{"compound": "Lu2CdSe4", "space_group": "Fd-3m", "method": "r2SCAN+rVV10", "largest principal effective mass of holes [m_e]": 0.78, "splitting between the top two valence bands at the VBM [eV]": 0.00, "smallest splitting between the lowest and next conduction bands near the conduction band minimum [eV]": 1.27, "minimum VB1–VB2 splitting over states near the VBM [eV]": 0.00, "energy separation between the CBM and the opposite-spin conduction band edge [eV]": 0.00, "absolute VBM offset between spin channels [eV]": 0.00}
{"compound": "monoclinic Ba3AgAuO5", "space_group": "C2/c", "method": "r2SCAN", "largest principal effective mass of holes [m_e]": 35.54, "splitting between the top two valence bands at the VBM [eV]": 0.06, "smallest splitting between the lowest and next conduction bands near the conduction band minimum [eV]": 0.46, "minimum VB1–VB2 splitting over states near the VBM [eV]": 0.00, "energy separation between the CBM and the opposite-spin conduction band edge [eV]": 0.00, "absolute VBM offset between spin channels [eV]": 0.00}
{"compound": "tetragonal PbTiO3", "space_group": "P4mm", "method": "a calculation of effective masses (r2SCAN on HSE06's structure, without spin-orbit coupling)", "largest principal effective mass of holes [m_e]": 1.04, "splitting between the top two valence bands at the VBM [eV]": 2.45, "smallest splitting between the lowest and next conduction bands near the conduction band minimum [eV]": 0.88, "minimum VB1–VB2 splitting over states near the VBM [eV]": 2.17}
{"compound": "MgPH", "space_group": "Ama2", "method": "r2SCAN", "largest principal effective mass of holes [m_e]": 1.43, "splitting between the top two valence bands at the VBM [eV]": 0.72, "smallest splitting between the lowest and next conduction bands near the conduction band minimum [eV]": 0.05, "minimum VB1–VB2 splitting over states near the VBM [eV]": 0.62}
{"compound": "ZnBe2I4Br2", "space_group": "P42/m", "method": "r2SCAN+rVV10", "largest principal effective mass of holes [m_e]": 19.01, "splitting between the top two valence bands at the VBM [eV]": 0.00, "smallest splitting between the lowest and next conduction bands near the conduction band minimum [eV]": 0.00, "minimum VB1–VB2 splitting over states near the VBM [eV]": 0.00, "energy separation between the CBM and the opposite-spin conduction band edge [eV]": 0.00, "absolute VBM offset between spin channels [eV]": 0.00}
{"compound": "monoclinic PbHgBr3", "space_group": "C2/m", "method": "r2SCAN", "largest principal effective mass of holes [m_e]": 4.62, "splitting between the top two valence bands at the VBM [eV]": 0.47, "smallest splitting between the lowest and next conduction bands near the conduction band minimum [eV]": 1.35, "minimum VB1–VB2 splitting over states near the VBM [eV]": 0.11, "mean m* of the heavier charge carrier (r²SCAN) [m_e]": 2.04, "r2SCAN ratio of the larger to the smaller of the average electron and hole effective masses": 2.02}
{"compound": "half-Heusler LiMgSb", "space_group": "F-43m", "method": "r2SCAN", "largest principal effective mass of holes [m_e]": 0.41, "splitting between the top two valence bands at the VBM [eV]": 0.50, "smallest splitting between the lowest and next conduction bands near the conduction band minimum [eV]": 1.14, "minimum VB1–VB2 splitting over states near the VBM [eV]": 0.00, "energy separation between the CBM and the opposite-spin conduction band edge [eV]": 0.00, "absolute VBM offset between spin channels [eV]": 0.00}
{"compound": "orthorhombic Ca3MgSi2", "space_group": "Pmc21", "method": "r2SCAN+rVV10", "largest principal effective mass of holes [m_e]": 1.63, "splitting between the top two valence bands at the VBM [eV]": 0.34, "smallest splitting between the lowest and next conduction bands near the conduction band minimum [eV]": 0.28, "minimum VB1–VB2 splitting over states near the VBM [eV]": 0.23, "heavier-carrier mean m* [m_e]": 0.67, "contrast in directionality between electrons and holes": 39.0}
{"compound": "orthorhombic TlGaS3", "space_group": "Cmc21", "method": "r2SCAN+rVV10", "largest principal effective mass of holes [m_e]": 2.29, "splitting between the top two valence bands at the VBM [eV]": 0.47, "smallest splitting between the lowest and next conduction bands near the conduction band minimum [eV]": 1.09, "minimum VB1–VB2 splitting over states near the VBM [eV]": 0.04, "energy separation between the CBM and the opposite-spin conduction band edge [eV]": 0.00, "absolute VBM offset between spin channels [eV]": 0.00}
{"compound": "gamma-Sr2GeSe4", "method": "r2SCAN+rVV10", "largest principal effective mass of holes [m_e]": 2.56, "splitting between the top two valence bands at the VBM [eV]": 0.12, "smallest splitting between the lowest and next conduction bands near the conduction band minimum [eV]": 0.69, "minimum VB1–VB2 splitting over states near the VBM [eV]": 0.00, "largest effective mass of either carrier type along any direction [m_e]": 2.56}
{"compound": "trigonal PbY2I2", "space_group": "P-3m1", "method": "r2SCAN+rVV10", "largest principal effective mass of holes [m_e]": 8.19, "splitting between the top two valence bands at the VBM [eV]": 0.00, "smallest splitting between the lowest and next conduction bands near the conduction band minimum [eV]": 1.71, "minimum VB1–VB2 splitting over states near the VBM [eV]": 0.00, "limited electron density-of-states effective mass [m_e]": 1.09}
{"compound": "MgZn3O4", "space_group": "P3m1", "method": "a calculation of effective masses (r2SCAN on HSE06's structure, without spin-orbit coupling)", "remark": "or more", "largest principal effective mass of holes [m_e]": 50}
{"compound": "α-bismuth(I) bromide", "method": "r2SCAN+rVV10", "largest principal effective mass of holes [m_e]": 2.57, "splitting between the top two valence bands at the VBM [eV]": 0.10, "smallest splitting between the lowest and next conduction bands near the conduction band minimum [eV]": 0.01, "minimum VB1–VB2 splitting over states near the VBM [eV]": 0.03, "heavier-carrier mean m* [m_e]": 0.62}
{"compound": "beta-tricalcium dinitride", "method": "r2SCAN", "largest principal effective mass of holes [m_e]": 3.12, "splitting between the top two valence bands at the VBM [eV]": 0.28, "smallest splitting between the lowest and next conduction bands near the conduction band minimum [eV]": 1.97, "minimum VB1–VB2 splitting over states near the VBM [eV]": 0.03}
{"compound": "MnSbS2Cl", "space_group": "Pnma", "method": "r2SCAN+rVV10", "largest principal effective mass of holes [m_e]": 4.63, "splitting between the top two valence bands at the VBM [eV]": 0.12, "smallest splitting between the lowest and next conduction bands near the conduction band minimum [eV]": 0.00, "minimum VB1–VB2 splitting over states near the VBM [eV]": 0.00, "energy separation between the CBM and the opposite-spin conduction band edge [eV]": 0.00, "absolute VBM offset between spin channels [eV]": 0.00}
{"compound": "tetragonal BaGa2Te4", "space_group": "I-4", "method": "r2SCAN+rVV10", "largest principal effective mass of holes [m_e]": 2.09, "splitting between the top two valence bands at the VBM [eV]": 0.25, "smallest splitting between the lowest and next conduction bands near the conduction band minimum [eV]": 0.05, "minimum VB1–VB2 splitting over states near the VBM [eV]": 0.18}
{"compound": "orthorhombic CuZrTaS5", "space_group": "Cmc21", "method": "r2SCAN+rVV10", "largest principal effective mass of holes [m_e]": 4.86, "splitting between the top two valence bands at the VBM [eV]": 0.26, "smallest splitting between the lowest and next conduction bands near the conduction band minimum [eV]": 0.00, "minimum VB1–VB2 splitting over states near the VBM [eV]": 0.17, "hole effective mass along the lightest in-plane direction [m_e]": 0.20, "in-plane hole effective mass anisotropy (max/min)": 4.2}
{"compound": "Tl3SeCl", "space_group": "Cmcm", "method": "r2SCAN+rVV10", "largest principal effective mass of holes [m_e]": 0.67, "splitting between the top two valence bands at the VBM [eV]": 0.59, "smallest splitting between the lowest and next conduction bands near the conduction band minimum [eV]": 0.88, "minimum VB1–VB2 splitting over states near the VBM [eV]": 0.47, "heavier-carrier mean m* [m_e]": 0.32}
{"compound": "orthorhombic TlInCl2", "space_group": "Amm2", "method": "r2SCAN+rVV10", "largest principal effective mass of holes [m_e]": 3.20, "splitting between the top two valence bands at the VBM [eV]": 1.90, "smallest splitting between the lowest and next conduction bands near the conduction band minimum [eV]": 0.96, "minimum VB1–VB2 splitting over states near the VBM [eV]": 1.73}
{"compound": "rhombohedral gallium germanium telluride", "space_group": "R-3m", "method": "r2SCAN+rVV10", "largest principal effective mass of holes [m_e]": 0.75, "splitting between the top two valence bands at the VBM [eV]": 0.77, "smallest splitting between the lowest and next conduction bands near the conduction band minimum [eV]": 0.59, "minimum VB1–VB2 splitting over states near the VBM [eV]": 0.67, "energy separation between the CBM and the opposite-spin conduction band edge [eV]": 0.00, "absolute VBM offset between spin channels [eV]": 0.00}
{"compound": "CaGaSnN3", "space_group": "R3m", "method": "r2SCAN", "largest principal effective mass of holes [m_e]": 2.41, "splitting between the top two valence bands at the VBM [eV]": 0.30, "minimum same-k energy spacing from the lowest conduction band to the next near the conduction band minimum [eV]": 1.72, "minimum VB1–VB2 splitting over states near the VBM [eV]": 0.00, "energy separation between the CBM and the opposite-spin conduction band edge [eV]": 0.00, "absolute VBM offset between spin channels [eV]": 0.00}
{"compound": "orthorhombic RbCuSc2Se4", "space_group": "Cmcm", "method": "r2SCAN+rVV10", "largest principal effective mass of holes [m_e]": 1.41, "splitting between the top two valence bands at the VBM [eV]": 0.13, "smallest splitting between the lowest and next conduction bands near the conduction band minimum [eV]": 0.00, "minimum VB1–VB2 splitting over states near the VBM [eV]": 0.03, "heavier-carrier mean m* [m_e]": 0.94, "contrast in directionality between electrons and holes": 2.5}
{"compound": "trigonal Mg2CdAs2", "space_group": "P-3m1", "method": "r2SCAN+rVV10", "largest principal effective mass of holes [m_e]": 1.76, "splitting between the top two valence bands at the VBM [eV]": 0.50, "smallest splitting between the lowest and next conduction bands near the conduction band minimum [eV]": 1.55, "minimum VB1–VB2 splitting over states near the VBM [eV]": 0.24, "heavier-carrier mean m* [m_e]": 0.43}
{"compound": "tetragonal Mn4SeS3", "space_group": "P4/mmm", "method": "r2SCAN+rVV10", "largest principal effective mass of holes [m_e]": 1.86, "splitting between the top two valence bands at the VBM [eV]": 0.10, "smallest splitting between the lowest and next conduction bands near the conduction band minimum [eV]": 0.00, "minimum VB1–VB2 splitting over states near the VBM [eV]": 0.04}